Relaxed structures from a DFT study of these cases:
- C on O's site with added H near the interface of amorphous SiO2 on β-Ga2O3(-201)
- C on O's site near the interface of amorphous SiO2 on β-Ga2O3(-201)

They can include metastable forms and reference structures, such as a clean host or a free molecule. Learned potentials proposed many of the starting structures, and made any amorphous part.

A periodic cell (CGa60HO155Si33, charge +3), relaxed in r2SCAN:
250
Lattice="10.5862 0 0 0.3246 10.5813 0 0 0 27.0751" pbc="T T T"
Ga 8.003 0.537 0.308
Ga 4.082 6.782 0.257
Ga 10.271 2.856 0.572
Ga 1.741 4.734 0.656
O 9.767 1.086 0.831
O 3.489 5.131 0.873
O 5.788 7.108 0.907
O 8.041 9.348 0.857
O 8.973 6.52 1.046
O 2.047 0.319 1.213
O 1.392 3.034 1.192
Ga 6.367 8.778 1.214
O 10.763 8.861 1.234
O 3.02 7.955 1.341
O 6.953 1.578 1.373
O 4.084 2.337 1.434
O 6.289 4.455 1.426
O 5.123 10.048 1.468
O 9.089 3.817 1.559
O 0.82 5.937 1.677
Ga 4.544 4.047 2.132
Ga 0.141 0.039 2.233
Ga 5.306 1.148 2.231
Ga 7.453 3.195 2.21
Ga 9.033 8.389 2.204
Ga 6.567 6.064 2.336
Ga 2.463 2.048 2.398
Ga 1.471 7.507 2.383
Ga 3.503 9.563 2.355
Ga 9.686 5.42 2.517
O 7.192 7.943 2.937
O 9.51 9.999 3.225
O 0.781 1.453 3.331
O 5.788 2.813 3.329
O 1.698 9.258 3.298
O 3.48 0.698 3.434
O 5.09 5.587 3.448
O 10.02 7.237 3.401
O 3.03 3.595 3.481
O 7.938 5.249 3.456
O 6.312 0.081 3.638
O 4.502 8.499 3.646
O 8.483 2.271 3.678
O 10.705 4.353 3.745
O 2.3 6.489 3.771
Ga 8.014 0.556 4.076
Ga 10.215 2.643 4.128
Ga 1.84 4.768 4.203
Ga 4.024 6.834 4.216
Ga 6.18 8.982 4.169
Ga 5.537 3.033 5.052
Ga 9.912 7.248 5.249
Ga 1.519 9.353 5.169
Ga 3.35 0.915 5.259
Ga 7.722 5.159 5.287
O 3.175 9.817 5.832
O 5.034 1.436 5.883
O 7.15 3.486 5.943
O 9.405 5.594 5.902
O 0.992 7.721 5.852
O 7.853 0.656 5.996
O 10.088 2.769 6.034
O 6.551 6.379 6.011
O 8.713 8.426 6.013
O 5.999 9.078 6.019
O 0.355 10.539 5.99
O 2.205 2.105 6.092
O 1.659 4.89 6.097
O 3.81 6.99 6.085
O 4.531 4.078 6.266
Ga 6.069 0.165 6.903
Ga 8.406 2.38 6.918
Ga 0.667 1.463 7.045
Ga 9.386 9.958 7.003
Ga 10.428 4.531 7.125
Ga 5.013 5.896 7.106
Ga 2.026 6.646 7.088
Ga 7.216 7.83 7.102
Ga 4.168 8.791 7.103
Ga 2.696 3.651 7.164
Ga 5.403 3.205 7.786
O 9.465 1.142 8.024
O 6.608 1.783 8.019
O 7.597 9.636 8.047
O 4.838 10.351 8.048
O 8.869 3.872 8.143
O 3.247 5.407 8.13
O 5.418 7.572 8.096
O 2.646 8.177 8.109
O 1.011 3.309 8.192
O 0.492 6.038 8.154
O 1.667 0.463 8.337
O 6.021 4.808 8.333
O 10.365 8.897 8.278
O 3.803 2.641 8.406
O 8.193 6.705 8.366
Ga 3.366 0.925 8.935
Ga 9.881 7.224 8.86
Ga 1.467 9.362 8.858
H 6.565 1.53 8.956
Ga 7.707 5.011 9.035
Ga 9.309 1.369 9.889
Ga 7.486 9.728 9.918
Ga 3.16 5.5 9.987
Ga 5.278 7.641 9.959
Ga 0.878 3.441 10.075
O 6.957 3.168 10.184
O 6.997 8.053 10.415
O 9.169 10.244 10.414
O 4.868 5.92 10.529
O 0.365 1.774 10.602
O 2.59 3.874 10.634
C 7.683 2.325 10.733
O 2.048 6.773 10.74
O 9.822 7.32 10.737
O 4.191 8.894 10.675
O 1.31 9.447 10.71
O 6.008 0.297 10.758
O 3.146 1.14 10.764
O 10.287 4.583 11.048
O 7.631 5.303 10.97
Ga 10.212 9.203 11.635
Ga 0.537 6.215 11.698
Ga 8 7.129 11.688
Ga 2.676 8.378 11.73
Ga 1.46 0.684 11.866
Ga 4.643 10.45 11.857
Ga 3.469 2.816 12.017
Ga 5.801 5.148 12.016
Ga 6.584 1.517 12.18
Ga 8.771 4.362 12.296
O 8.636 8.71 12.519
O 4.837 1.686 12.623
O 10.394 0.166 12.694
O 2.961 10.021 12.669
O 4.247 4.424 12.793
O 6.377 6.695 12.767
O 1.925 2.285 12.95
O 0.718 7.895 12.854
O 1.468 5.148 12.986
O 3.633 7.28 12.981
O 9 6.068 13.111
O 5.702 9.493 13.213
O 9.681 3.007 13.314
O 7.046 3.918 13.254
O 7.559 0.681 13.561
Ga 9.314 1.222 13.644
Ga 0.855 3.556 13.724
Ga 3.111 5.692 13.65
Ga 7.471 9.458 13.69
Ga 5.252 7.798 13.77
Si 0.621 7.947 14.497
Si 8.465 6.692 14.604
O 7.424 7.934 14.72
Si 7.038 4.002 14.94
O 1.698 6.868 15.042
O 0.953 9.451 14.97
O 9.842 7.362 15.152
O 7.877 5.349 15.326
O 0.716 4.23 15.414
O 4.758 7.333 15.431
O 9.405 0.615 15.534
O 7.709 2.627 15.523
O 5.534 4.076 15.533
O 3.147 5.158 15.622
Si 1.502 5.515 15.962
Si 0.625 10.512 16.137
O 1.267 1.205 16.313
Si 8.148 1.36 16.438
O 3.306 2.826 16.438
Si 4.207 4.155 16.447
Si 4.83 8.114 16.812
O 6.96 0.358 16.852
O 3.898 9.466 16.881
O 6.371 8.54 17.138
Si 2.199 2.08 17.356
O 0.955 5.957 17.376
O 0.49 9.659 17.466
O 8.993 1.773 17.719
O 4.469 4.653 17.953
O 4.245 7.213 18.034
Si 6.792 9.828 18.007
O 8.123 4.166 18.183
O 3.086 1.151 18.3
O 1.332 3.042 18.322
Si 3.841 10.194 18.349
O 9.159 6.45 18.708
O 6.484 6.164 18.789
Si 10.779 6.314 18.78
O 5.415 10.199 18.828
Si 8.505 2.77 18.901
Si 4.878 5.977 18.853
Si 1.001 9.281 18.98
O 8.043 9.544 18.989
Si 7.907 5.494 19.105
O 2.588 9.531 19.161
O 0.77 7.72 19.264
O 7.132 2.189 19.531
Si 0.682 3.505 19.759
O 0.588 5.118 19.773
O 9.774 2.88 19.882
O 10.55 10.156 19.872
Si 9.002 9.806 20.287
O 4.313 5.948 20.358
O 7.888 4.988 20.634
Si 6.922 1.578 21.037
O 1.514 3.069 21.045
O 8.03 0.421 21.133
O 5.425 1.003 21.209
O 9.127 8.536 21.281
O 3.293 10.358 21.73
Si 7.294 4.368 22.021
Si 4.394 5.625 21.97
O 7.333 2.751 22.059
Si 4.152 0.842 22.196
O 5.733 4.745 22.175
O 3.542 2.304 22.414
Si 2.348 3.367 22.402
O 3.037 4.828 22.375
O 0.906 8.813 22.519
Si 9.85 8.645 22.741
Si 2.171 9.81 22.829
O 4.53 6.919 22.942
O 8.268 4.932 23.164
O 1.188 0.591 23.374
O 9.283 9.995 23.456
O 4.718 0.366 23.632
O 9.358 7.341 23.566
O 1.38 3.145 23.716
O 3.091 9.196 24.005
Si 8.279 6.239 24.112
O 6.755 6.703 24.235
Si 0.854 1.768 24.398
Si 5.219 7.153 24.422
O 9.855 1.62 24.717
Si 4.416 9.89 24.663
Si 8.967 0.232 24.841
O 5.452 8.702 24.908
O 7.633 0.673 25.613
O 8.709 5.802 25.596
O 4.282 6.502 25.561
O 1.539 1.508 25.875
O 9.911 9.699 25.886
O 3.701 0.043 26.062
O 0.25 7.212 26.295
O 1.798 9.402 26.3
Si 2.207 0.226 26.635
Si 0.373 8.775 26.646
O 10.708 4.603 26.68
Si 9.791 6.028 26.738

A periodic cell (CGa60HO155Si33, charge +3), relaxed in r2SCAN:
250
Lattice="10.5862 0 0 0.3246 10.5813 0 0 0 27.0751" pbc="T T T"
Ga 8.028 0.524 0.31
Ga 4.123 6.766 0.275
Ga 10.309 2.843 0.563
Ga 1.79 4.718 0.645
O 9.797 1.074 0.811
O 3.535 5.115 0.887
O 5.832 7.106 0.908
O 8.078 9.333 0.854
O 9.027 6.519 1.031
O 2.071 0.312 1.196
O 1.43 3.021 1.179
Ga 6.404 8.777 1.238
O 10.809 8.846 1.216
O 3.058 7.944 1.339
O 6.978 1.575 1.359
O 4.121 2.329 1.436
O 6.324 4.445 1.432
O 5.15 10.044 1.445
O 9.125 3.814 1.536
O 0.872 5.92 1.666
Ga 0.186 0.029 2.214
Ga 5.338 1.141 2.233
Ga 7.49 3.183 2.201
Ga 4.588 4.03 2.16
Ga 9.077 8.375 2.192
Ga 6.606 6.06 2.328
Ga 3.543 9.551 2.346
Ga 2.498 2.039 2.393
Ga 1.506 7.495 2.382
Ga 9.741 5.408 2.493
O 7.232 7.945 2.944
O 9.563 9.983 3.197
O 0.822 1.444 3.314
O 5.821 2.807 3.346
O 1.75 9.244 3.29
O 3.51 0.678 3.42
O 8.003 5.279 3.419
O 10.092 7.235 3.384
O 3.065 3.583 3.478
O 5.14 5.583 3.457
O 6.358 0.064 3.601
O 8.534 2.25 3.63
O 4.548 8.492 3.649
O 0.159 4.344 3.742
O 2.343 6.48 3.773
Ga 8.063 0.536 4.039
Ga 10.253 2.628 4.119
Ga 1.883 4.757 4.197
Ga 4.068 6.827 4.218
Ga 6.218 8.988 4.19
Ga 5.636 3.006 5.095
Ga 3.415 0.893 5.247
Ga 7.802 5.185 5.238
Ga 9.988 7.248 5.232
Ga 1.604 9.331 5.162
O 5.093 1.388 5.841
O 3.251 9.796 5.842
O 7.953 0.606 5.933
O 7.275 3.522 5.852
O 9.481 5.599 5.893
O 1.063 7.706 5.86
O 10.147 2.741 6.018
O 6.623 6.379 6.016
O 8.783 8.429 5.975
O 6.043 9.098 6.044
O 0.453 10.522 5.975
O 2.295 2.086 6.115
O 1.744 4.863 6.104
O 3.869 6.956 6.094
O 4.633 4.03 6.34
Ga 8.398 2.331 6.907
Ga 9.461 9.96 6.949
Ga 6.149 0.245 6.971
Ga 0.729 1.454 7.031
Ga 10.543 4.492 7.054
Ga 5.084 5.853 7.088
Ga 2.099 6.633 7.097
Ga 7.264 7.875 7.055
Ga 4.246 8.79 7.124
Ga 2.818 3.618 7.175
O 6.79 1.81 7.917
Ga 5.554 3.124 7.92
O 9.548 1.107 7.992
O 7.643 9.617 8.028
O 9.015 3.837 8.097
O 5.447 7.526 8.126
O 2.706 8.169 8.121
O 4.907 10.339 8.104
O 1.099 3.291 8.189
O 3.312 5.388 8.166
O 0.554 6.02 8.153
O 1.735 0.47 8.348
O 8.273 6.772 8.301
O 10.425 8.917 8.266
O 6.104 4.816 8.351
O 3.896 2.644 8.488
Ga 7.861 5.041 8.751
Ga 9.962 7.244 8.819
Ga 1.527 9.373 8.839
Ga 3.428 0.925 8.96
Ga 9.271 1.33 9.826
Ga 7.407 9.762 9.86
Ga 0.849 3.395 10.05
Ga 3.18 5.425 10.005
Ga 5.271 7.563 9.98
O 7.032 3.22 10.159
O 6.976 8.06 10.411
O 9.101 10.226 10.411
O 0.318 1.742 10.598
H 6.748 5.322 10.641
O 4.921 5.777 10.646
C 7.684 2.315 10.676
O 2.544 3.842 10.699
O 9.826 7.321 10.717
O 4.176 8.793 10.721
O 1.299 9.421 10.7
O 3.108 1.095 10.796
O 7.722 5.401 10.752
O 2.063 6.705 10.762
O 5.929 0.199 10.852
O 10.219 4.544 11.033
Ga 10.179 9.195 11.588
Ga 0.505 6.175 11.655
Ga 8.001 7.175 11.661
Ga 2.642 8.331 11.744
Ga 1.417 0.633 11.84
Ga 4.602 10.408 11.875
Ga 6.536 1.502 12.105
Ga 3.372 2.765 12.079
Ga 8.719 4.327 12.276
Ga 5.447 5.175 12.412
O 4.808 1.728 12.63
O 8.639 8.696 12.557
O 10.358 0.126 12.686
O 2.922 9.976 12.682
O 6.332 6.692 12.761
O 0.711 7.867 12.846
O 1.822 2.234 12.982
O 1.312 5.146 13.024
O 3.619 7.215 13.006
O 3.972 4.382 13.06
O 8.894 6.047 13.057
O 6.913 3.979 13.237
O 9.582 2.994 13.332
O 5.64 9.496 13.277
O 7.503 0.682 13.531
Ga 9.262 1.185 13.605
Ga 0.771 3.526 13.742
Ga 7.425 9.465 13.673
Ga 2.884 5.772 13.803
Ga 5.215 7.808 13.824
Si 0.555 7.929 14.477
Si 8.388 6.678 14.567
O 7.352 7.924 14.704
Si 6.96 4 14.951
O 0.888 9.42 14.982
O 1.614 6.824 15.062
O 9.773 7.33 15.104
O 7.829 5.333 15.306
O 0.65 4.191 15.445
O 9.347 0.605 15.517
O 7.612 2.614 15.507
O 4.693 7.29 15.46
O 5.466 4.124 15.559
O 3.041 5.173 15.777
Si 1.392 5.479 16.038
Si 0.564 10.501 16.137
O 1.209 1.194 16.308
Si 8.087 1.351 16.42
O 3.281 2.791 16.427
Si 4.142 4.144 16.497
O 6.915 0.335 16.848
Si 4.77 8.076 16.844
O 3.836 9.424 16.899
O 6.314 8.513 17.149
Si 2.154 2.067 17.344
O 0.784 5.984 17.393
O 0.436 9.655 17.472
O 8.944 1.791 17.683
O 4.429 4.599 18.012
Si 6.741 9.809 18.008
O 4.187 7.168 18.06
O 8.104 4.179 18.201
O 3.024 1.132 18.294
O 1.314 3.066 18.302
Si 3.785 10.177 18.357
O 6.426 6.143 18.817
Si 10.69 6.33 18.838
O 9.077 6.479 18.795
O 5.363 10.188 18.822
Si 8.482 2.768 18.893
Si 4.825 5.941 18.893
Si 0.943 9.286 18.992
O 7.992 9.527 18.989
Si 7.848 5.484 19.148
O 2.532 9.523 19.172
O 0.715 7.728 19.295
O 7.119 2.177 19.53
Si 0.662 3.503 19.753
O 0.539 5.116 19.79
O 9.763 2.856 19.862
O 10.488 10.169 19.87
Si 8.947 9.788 20.293
O 4.272 5.923 20.398
O 7.829 4.953 20.664
Si 6.878 1.566 21.031
O 1.511 3.067 21.026
O 7.955 0.384 21.145
O 5.365 1.03 21.163
O 9.104 8.512 21.273
O 3.261 10.355 21.71
Si 4.363 5.603 22.011
O 7.297 2.718 22.072
Si 7.251 4.334 22.058
Si 4.12 0.835 22.18
O 5.691 4.706 22.217
O 3.502 2.288 22.444
Si 2.312 3.354 22.41
O 2.999 4.816 22.409
O 0.893 8.795 22.5
Si 9.839 8.617 22.731
Si 2.154 9.795 22.819
O 4.524 6.902 22.964
O 8.241 4.893 23.187
O 1.168 0.57 23.372
O 9.264 9.959 23.448
O 9.364 7.299 23.54
O 4.73 0.329 23.585
O 1.323 3.13 23.702
O 3.091 9.184 23.982
Si 8.283 6.214 24.118
O 6.767 6.703 24.241
Si 0.822 1.747 24.393
Si 5.228 7.141 24.439
Si 4.416 9.883 24.641
O 9.825 1.593 24.7
Si 8.958 0.194 24.837
O 5.443 8.693 24.912
O 7.626 0.621 25.617
O 8.736 5.786 25.595
O 4.305 6.478 25.578
O 1.516 1.501 25.866
O 9.94 9.672 25.865
O 3.704 0.072 26.018
O 0.291 7.197 26.268
O 1.829 9.394 26.282
Si 2.217 0.227 26.619
Si 0.408 8.758 26.63
O 0.167 4.593 26.664
Si 9.835 6.016 26.723

A periodic cell (CGa60HO155Si33, charge +3), relaxed in r2SCAN:
250
Lattice="10.5862 0 0 0.3246 10.5813 0 0 0 27.0751" pbc="T T T"
Ga 7.995 0.59 0.334
Ga 4.085 6.797 0.27
Ga 10.261 2.891 0.591
Ga 1.755 4.754 0.67
O 9.77 1.116 0.835
O 3.499 5.154 0.891
O 5.8 7.149 0.884
O 8.048 9.389 0.855
O 8.986 6.56 1.046
O 2.052 0.342 1.213
O 1.393 3.049 1.181
Ga 6.368 8.823 1.197
O 10.773 8.887 1.237
O 6.953 1.621 1.411
O 3.023 7.98 1.353
O 4.102 2.377 1.465
O 6.287 4.481 1.452
O 5.132 10.091 1.481
O 9.078 3.854 1.565
O 0.832 5.956 1.694
Ga 0.146 0.071 2.24
Ga 4.553 4.079 2.201
Ga 9.035 8.421 2.202
Ga 5.309 1.196 2.284
Ga 7.443 3.238 2.264
Ga 6.569 6.107 2.322
Ga 2.466 2.083 2.396
Ga 1.467 7.541 2.392
Ga 3.507 9.596 2.352
Ga 9.691 5.449 2.514
O 7.194 7.978 2.926
O 9.517 10.027 3.226
O 0.787 1.484 3.339
O 1.694 9.296 3.311
O 3.47 0.722 3.426
O 5.783 2.87 3.424
O 7.952 5.306 3.446
O 5.085 5.661 3.423
O 10.035 7.273 3.402
O 2.995 3.639 3.459
O 6.322 0.11 3.636
O 8.508 2.296 3.672
O 4.491 8.545 3.66
O 10.689 4.391 3.769
O 2.285 6.54 3.799
Ga 8.021 0.59 4.067
Ga 10.227 2.671 4.149
Ga 6.178 9.015 4.149
Ga 1.831 4.81 4.201
Ga 4.016 6.875 4.219
Ga 3.349 0.94 5.244
Ga 5.564 3.079 5.2
Ga 9.935 7.285 5.247
Ga 1.522 9.403 5.182
Ga 7.764 5.192 5.268
O 5.024 1.422 5.842
O 7.238 3.539 5.909
O 9.424 5.648 5.945
O 1.001 7.772 5.884
O 3.175 9.853 5.859
O 0.056 0.014 6.037
O 7.868 0.681 5.978
O 6.583 6.399 6.015
O 8.738 8.466 6
O 6.005 9.113 6.003
O 2.224 2.127 6.103
O 10.092 2.802 6.057
O 1.657 4.92 6.099
O 3.826 7.038 6.093
O 4.458 4.214 6.151
Ga 6.064 0.233 6.854
Ga 8.381 2.419 6.936
Ga 5.033 5.831 7.041
Ga 9.393 10.014 6.992
Ga 0.675 1.536 7.094
Ga 2.838 3.675 7.074
Ga 10.49 4.543 7.099
Ga 2.057 6.673 7.073
Ga 7.216 7.881 7.053
Ga 4.193 8.798 7.08
O 6.662 1.839 7.983
O 7.615 9.661 7.996
O 9.417 1.198 8.081
O 3.262 5.422 8.107
O 5.44 7.589 8.078
O 2.674 8.201 8.146
O 4.874 10.348 8.078
O 1.054 3.313 8.167
O 8.921 3.905 8.201
O 0.532 6.054 8.179
O 6.085 4.832 8.319
O 10.374 8.947 8.291
O 1.674 0.513 8.388
O 3.831 2.642 8.413
O 8.203 6.827 8.398
Ga 5.518 3.17 8.68
H 6.681 1.305 8.834
Ga 9.93 7.263 8.835
Ga 3.39 0.919 8.935
Ga 7.782 5.12 8.944
Ga 1.477 9.402 8.851
Ga 7.588 9.755 9.832
Ga 3.094 5.546 9.931
Ga 5.243 7.753 9.908
Ga 9.09 1.489 9.955
Ga 0.865 3.43 10.021
O 6.348 0.772 10.259
O 6.208 3.064 10.437
O 4.81 6.013 10.438
O 9.206 10.274 10.437
O 6.941 8.193 10.49
O 0.22 1.833 10.631
O 2.572 3.9 10.603
O 2.031 6.817 10.743
O 9.799 7.328 10.73
O 4.207 8.996 10.747
O 1.318 9.482 10.721
O 3.148 1.149 10.795
C 7.064 1.937 10.776
O 7.644 5.204 10.901
O 10.323 4.605 11.04
Ga 10.211 9.21 11.627
Ga 5.785 5.084 11.736
Ga 0.538 6.228 11.7
Ga 7.99 7.129 11.652
Ga 1.382 0.699 11.827
Ga 2.663 8.383 11.755
Ga 3.456 2.787 11.949
Ga 4.517 10.458 12.073
Ga 8.822 4.321 12.21
O 8.652 8.696 12.536
O 10.371 0.154 12.722
O 4.777 1.589 12.713
Ga 6.562 1.935 12.684
O 4.311 4.366 12.692
O 6.387 6.553 12.673
O 2.847 10.021 12.741
O 0.719 7.886 12.85
O 1.913 2.285 12.912
O 1.506 5.15 12.974
O 3.671 7.257 12.967
O 8.982 6.018 13.069
O 5.717 9.442 13.168
O 9.68 2.998 13.306
O 7.066 3.702 13.348
Ga 3.18 5.636 13.582
O 7.558 0.703 13.714
Ga 9.339 1.211 13.701
Ga 0.863 3.561 13.697
Ga 5.343 7.695 13.738
Ga 7.477 9.478 13.664
Si 8.45 6.664 14.547
Si 0.61 7.938 14.494
O 7.359 7.875 14.615
Si 7.066 3.958 15.027
O 0.948 9.437 14.972
O 1.674 6.869 15.055
O 9.796 7.375 15.104
O 7.877 5.333 15.301
O 0.717 4.221 15.388
O 4.782 7.312 15.407
O 9.45 0.615 15.584
O 7.748 2.619 15.646
O 5.545 4.037 15.559
O 3.164 5.139 15.569
Si 1.515 5.5 15.937
Si 0.66 10.479 16.163
O 1.317 1.154 16.348
O 3.296 2.83 16.449
Si 8.194 1.321 16.511
Si 4.2 4.152 16.451
Si 4.867 8.096 16.787
O 6.994 0.323 16.884
O 3.946 9.455 16.867
O 6.417 8.509 17.107
Si 2.233 2.045 17.388
O 0.991 5.904 17.374
O 0.51 9.604 17.473
O 9.032 1.711 17.801
O 4.458 4.661 17.951
O 4.288 7.212 18.023
Si 6.829 9.773 18.019
O 8.188 4.139 18.189
O 3.171 1.133 18.3
Si 3.885 10.162 18.348
O 1.345 2.978 18.356
O 9.199 6.428 18.709
O 6.518 6.123 18.763
Si 0.233 6.276 18.78
O 5.453 10.128 18.844
Si 8.536 2.752 18.945
Si 4.908 5.974 18.851
Si 1.032 9.243 18.989
O 8.079 9.487 18.997
Si 7.946 5.471 19.105
O 2.617 9.517 19.147
O 0.822 7.678 19.267
O 7.137 2.211 19.55
Si 0.709 3.471 19.789
O 0.624 5.085 19.777
O 9.796 2.865 19.935
O 10.582 10.118 19.878
Si 9.029 9.786 20.295
O 4.352 5.96 20.358
O 7.912 4.971 20.634
Si 6.938 1.575 21.049
O 8.056 0.423 21.105
O 1.553 3.042 21.064
O 5.444 0.994 21.214
O 9.141 8.533 21.307
O 3.304 10.365 21.738
Si 7.317 4.364 22.031
Si 4.421 5.63 21.973
O 7.354 2.745 22.076
Si 4.172 0.838 22.209
O 5.757 4.745 22.172
O 3.58 2.306 22.442
Si 2.381 3.365 22.421
O 3.063 4.828 22.363
O 0.91 8.827 22.544
Si 9.854 8.662 22.772
Si 2.181 9.822 22.843
O 4.545 6.92 22.946
O 8.29 4.944 23.166
O 1.203 0.611 23.373
O 9.279 10.019 23.467
O 4.746 0.353 23.636
O 9.357 7.359 23.592
O 1.406 3.16 23.727
O 3.105 9.205 24.013
Si 8.285 6.245 24.128
O 6.755 6.689 24.246
Si 0.87 1.782 24.406
Si 5.223 7.15 24.437
O 9.87 1.641 24.716
Si 4.433 9.891 24.675
Si 8.977 0.258 24.856
O 5.465 8.699 24.919
O 7.647 0.708 25.63
O 8.716 5.808 25.609
O 4.274 6.511 25.568
O 1.563 1.517 25.872
O 9.93 9.72 25.884
O 3.718 0.049 26.068
O 0.259 7.235 26.295
O 1.813 9.415 26.303
Si 2.222 0.238 26.639
O 10.717 4.631 26.692
Si 9.802 6.052 26.744
Si 0.385 8.796 26.651
